DFT results

When Y3AsSe3 (space group Pm-3m, No. 221) is calculated with DFT (r2SCAN), the V/N is 27 Å3/atom. When BaHfN2 (space group P4/nmm) is calculated with r2SCAN+rVV10, the E_form is -1.6 eV per atom. When K2SrTeI2 (space group Ibam) is calculated with r2SCAN+rVV10, the DOS effective mass of electrons m_de is 0.96 m₀, the hole density-of-states effective mass is 3.38 m₀, the minimum CB to CB+1 separation ΔE_min around the CBM is 0.02 eV, the smallest principal value of the conduction-band effective mass tensor is 0.36 m₀, the effective electron mass m_n* in the direction of largest mass is 1.42 m₀ and the energy separation between the CBM and the opposite-spin conduction band edge is 0.00 eV. We ran r2SCAN+U on Mg4W3O14 (space group P-1, No. 2) (remark: the magnetic order is undecided) and found that its net spin moment is 0.0 Bohr magnetons per atom.